Simulation summary

atomic H adsorbed on Si-terminated MnP-type RhSi(011) (axes b < a < c) precovered with 12.6 H per nm², 1.58 nm² of surface per periodic cell by rev-vdW-DF2 → shortest H-Rh distance (adsorbate H, surface Rh) 1.59 Å